When Rb₄BeP₂ (R3̄m, rhombohedral) is calculated with r²SCAN-L, the mean shielding of ³¹P is 439 ppm and the spread of ³¹P's shielding between its sites is 0 ppm.